Simulation summary

At the hybrid DFT (HSE06) level, ordered RbIBr₁.₅Cl₀.₅ (R3m, no. 160) shows a calculated bandgap of 2.79 eV.